Computed values

According to PW6B95-D3(BJ)//ωB97X-D3(BJ), an intermediate of the gas-phase ligand exchange Ru(EtCp)(dmpd) + Al(CH3)3 → Ru(EtCp)(CH3) + Al(dmpd)(CH3)2 (singlet, with both the old and the new bonds; dmpd: 2,4-dimethylpentadienyl) (remark: not checked against measurements) has a ΔH_298 with respect to the isolated reactants of -9.3 kJ/mol.

At the PBE0-D3(BJ)//ωB97X-D3(BJ) level, an intermediate of the gas-phase ligand exchange TiBr4 + BH3 → TiHBr3 + BH2Br (singlet, with both the old and the new bonds) (remark: not checked against measurements) shows a ΔH_298 with respect to the isolated reactants of -78.0 kJ/mol.

At the PW6B95-D3(BJ)//ωB97X-D3(BJ) level, the product complex (PC) for the ligand exchange SiF4(g) + Al(C2H5)3(g) → SiF3CH2CH3(g) + Al(C2H5)2F(g) (multiplicity = 1) (remark: not checked against measurements) shows a ΔH_298 with respect to the isolated reactants of -123.5 kJ/mol.

According to ωB97M-V//ωB97X-D3(BJ), the reactant complex of the gas-phase oxidative addition RhCp + CH4 → RhH(CH3)Cp (triplet state) (remark: not checked against measurements) has a ΔH_298 with respect to the isolated reactants of -37.5 kJ/mol.